DFT results

Compound  Space group  Case  Method  Remark  Result
aluminum platinum gallium germanide (Al₄Pt₂GaGe)  P6̄m2  -  DFT-r2SCAN  -  density of states within about 0.2 eV of the Fermi level 0.235 states/eV per atom
intermetallic ErAu₅  F4̄3m  -  MS1  -  formation energy -0.58 eV per atom
Na₂LaBiTe₂S₂  P2/m  -  DFT-PBEsol  -  elastic Debye temperature 210.2 K
cesium silver fluoride (CsAgF₅)  C2/m  keeping the FrAgF₅ lattice  PET-MAD-S 1.6 (machine-learned potential)  -  lowest optical phonon at the zone centre (negative if imaginary) 26.43 cm⁻¹
GaAlBP₃  P3m1  4 GPa  DFT-r2SCAN  -  lattice constant a 3.597 Å; lattice constant c 9.013 Å; density 3.297 g/cm³; mean distance to the nearest neighbour 2.147 Å; shortest distance from P to its first shell of neighbours 1.959 Å; longest distance from P to its first shell of neighbours 2.315 Å
intermetallic Pt₂AgZn  Pmm2  -  SevenNet-0 (machine-learned potential)  -  formation energy -0.17 eV per atom
Fe4HfSi3  P4/mmm  -2% biaxial strain in the (001) plane  MACE-MPA-0 (machine-learned potential)  without LO-TO splitting  highest zone-center phonon frequency 355 cm⁻¹
CsKMnF2Cl4  I-4m2  -  DFT-r2SCAN  -  highest zone-centre vibration of the computed cell 632.2 cm⁻¹; largest spin moment on one atom 2.671 μB
3R-MoS2  R3m  -1.5% uniaxial strain along [11-20]  GFN1-xTB (tight binding)  doubtful: it relaxed to a cell whose proportions differ from the given one's by over 8%  lowest optical phonon at the zone centre (negative if imaginary) 239.2 cm⁻¹
sodium thallium iron sulfide (NaTlFe₂S₄)  Cm  -  DFT-PBEsol  not the ground state; doubtful  volume 20.0 Å³ per atom
Mg5HgO6  P-3m1  -  DFT-HSE06  -  theoretical band gap 2.66 eV
Ga2AlB3N2P4  Cm  +0.75% biaxial strain in the (001) plane  DFT-HSE06  -  lowest optical phonon at the zone centre (negative if imaginary) 100.4 cm⁻¹
ordered PtAl₀.₇₅Ga₀.₂₅  Im3̄m  -  DFT-PBEsol  -  volume 14.4 Å³ per atom
magnesium beryllium mercury sulfide (MgBeHg₂S₄)  I4̄2m  -  DFT-HSE06  -  density 5.398 g/cm³; mean distance to the nearest neighbour 2.278 Å; lattice constant a 5.596 Å; lattice constant c 11.06 Å; mean distance from the Be site to its 4 nearest neighbours 2.133 Å
RbK2LaCl6  R3  +4.5% uniaxial strain along [0001], other dimensions held  rev-vdW-DF2  -  theoretical smallest direct gap 4.586 eV
ScTlSe2  P63/mmc  -  DFT-PBEsol  -  elastic Debye temperature 229.3 K
intermetallic Ca₂PdSn  P4/mmm  -  HISS  -  theoretical band gap 0.00 eV
In₃Ga₄P₆As  R3m  (0001) biaxial strain, ε = +3%  DFT-r2SCAN  -  lowest optical phonon at the zone centre (negative if imaginary) 36.41 cm⁻¹
TaBiO5  P4/n  -  DFT-HSE06  -  theoretical smallest direct gap 2.415 eV; hole mass (harmonic mean over directions) 1.597 m_e
ZnMoN2  P63/mmc  +1.5% biaxial strain in the (10-10) plane  DFT-HSE06  -  lowest optical phonon at the zone centre (negative if imaginary) 56.29 cm⁻¹
cadmium aluminum bismuth sulfide (CdAlBiS)  R3m  keeping the CdAlSbS lattice  DFT-r2SCAN  -  mean distance to the nearest neighbour 2.452 Å; mean distance from the Bi site to its 4 nearest neighbours 2.694 Å
Cu2SiS3  Cmc21  -  DFT-r2SCAN  -  volume 17.4 Å³ per atom
BiSbO₃  Pna2₁  under uniaxial strain of +1.5% in the [100] direction  DFT-PBEsol  -  lowest optical phonon at the zone centre (negative if imaginary) 33.37 cm⁻¹; mean electronic relative permittivity 5.696; long-wavelength refractive index (mean over directions) 2.387
Lu3GaC  Pm-3m  -  PET-OMat-S (machine-learned potential)  -  formation energy -0.57 eV per atom